Task: estimate the AM05+SOC result for C15 LaNi2 [Fd-3m].
Answer: N(E) within ~0.2 eV of EF 0.591 states/eV per atom